Calculated properties

| crystal | space group | case | theory | remark | result | experiment |
|---|---|---|---|---|---|---|
| B2PAs | I-42d | -4.5% uniaxial strain along [110], other dimensions held | r²SCAN+D3(BJ) | - | calculated lowest direct bandgap 0.890 eV | - |
| VHf₄S₆Se₄ | P3m1, no. 156 | - | optB88-vdW | - | magnetic moment per atom 0.1 μ_B/atom | - |
| ordered Ga₀.₄Al₀.₆As | Cm, no. 8 | -2.4% uniaxial strain along [100] | hybrid DFT (HSE06) | - | volume 23 Å3/atom | - |
| VHf₃Si₄ | Pmmm, no. 47 | - | DFT (r2SCAN) | - | ρ_calc 8.884 g/cm3; mean distance to the closest neighbouring atom 2.634 Å; lattice parameter along the a axis 3.735 Å; b lattice parameter 4.626 Å; lattice constant c 7.558 Å; average distance from the Hf site to its 12 nearest neighbors 2.883 Å | - |
| Ca₄OS₃ | Pmn2₁, no. 31 | +1.2% shear strain between [100] and [010] | PET-MAD-S 1.6 (machine-learned potential) | - | strain energy per atom 0.051 meV atom⁻¹; shear stress τ 0.057 GPa | - |
| Al₄Hf₂La | I4/mmm, no. 139 | - | OFR2 | - | calculated E_gap 0.0 eV | - |
| Al₃Cu₂ | I4/mmm, no. 139 | - | DFT (PBEsol) | without LO-TO splitting | ω_max(Γ) 271 1/cm | - |
| CsClF6 | R-3 | +1.6% biaxial strain in the (0001) plane | HSE06+BSE | - | binding energy E_bind of the lowest momentum-direct exciton 3.052 eV; energy of the first bright exciton 2.425 eV | - |
| TiLaP₂ | R3̄m, no. 166 | on the lattice of LaScP2 | LAK | - | calculated E_gap 0.0 eV | - |
| Ba₂NF | R3̄m, no. 166 | - | hybrid DFT (HSE06) | - | calculated lowest direct bandgap 1.935 eV | - |
| Co₂CaSi₂ | I4/mmm, no. 139 | - | DFT (PBEsol) | - | volume 15 Å3/atom | - |
| reidite (zirconium silicate) | - | +2.4% biaxial strain in the (001) plane, other dimensions held | HSE06+BSE | - | binding energy E_bind of the lowest momentum-direct exciton 0.793 eV; energy of the first bright exciton 5.033 eV; n(589 nm) with excitonic effects 2.136 | unstrained ZrSiO4 (zircon, I41/amd): refractive index = 1.92 (visible light) |
| IrKS₂ | R3m, no. 160 | +3% uniaxial strain along [0001] | PBEsol+SOC | without LO-TO splitting | ω_max(Γ) 338 1/cm | - |
| InSe | Pnnm | - | SG4 | doubtful: it relaxed to a cell whose proportions differ from the given one's by over 8% | volume 25 Å3/atom | - |
| Sn₅GeSi₃C₃ | Cm, no. 8 | - | DFT (r2SCAN) | - | ΔE_f 0.6 eV/atom | - |
| PdRbCsH₄ | P4̄n2, no. 118 | - | DFT (r2SCAN) | - | volume 23 Å3/atom | - |
| PdNb₂Ti₃ | P4/mmm, no. 123 | - | PET-MAD-S 1.6 (machine-learned potential) | - | stiffness matrix element C44 47.26 GPa; Poisson's ratio ν_H in the Hill approximation 0.380; isotropic aggregate V_P 4.857 km s⁻¹; polycrystalline shear wave velocity 2.134 km s⁻¹; Θ_D (elastic) 280.2 K | - |
| Zn₃SSe₂ | P31m, no. 157 | - | PET-MAD-S 1.6 (machine-learned potential) | - | average κ_L at 300 K 14.52 W/m·K; lattice thermal conductivity κ_⊥ (normal to c) at 300 K 14.92 W/m·K; κ_ph ∥ c at 300 K 13.74 W/m·K; directionally averaged lattice thermal conductivity at 300 K without isotope scattering 15.20 W/m·K | - |
| ordered Rb₀.₅Na₀.₅LiSe | P4mm, no. 99 | - | DFT (LDA) | - | m_h* (harmonic average over directions) 0.870 m₀ | - |
| delafossite silver aluminate | R3̄m, no. 166 | +2.4% biaxial strain in the (10-10) plane, other dimensions held | DFT (PBEsol) | - | static dielectric constant 11 | - |
| NiTa | P4/nmm, no. 129 | - | MS-B86bl | - | density of states within about 0.2 eV of the Fermi energy 0.533 states/eV per atom; mean magnitude of the group velocity on the Fermi surface 4.414 10⁵ m/s | - |
| Ag₂Au₂Ca | I4/mmm, no. 139 | - | DFT (PBEsol) | - | density of states within about 0.2 eV of the Fermi energy 0.356 states/eV per atom; orientationally averaged unscreened plasma frequency 5.648 eV; in-plane Drude plasma frequency 4.549 eV; c-axis Drude plasma frequency 7.370 eV; orientation-averaged ρλ product 14.25 10⁻¹⁶ Ω m²; basal-plane ρλ 23.04 10⁻¹⁶ Ω m² | - |
| BaCo2Si2 | I4/mmm | - | TM | - | volume 18 Å3/atom | - |
| Zr2Zn3Al | Pmm2 | - | DFT (PBEsol) | - | volume 17 Å3/atom | - |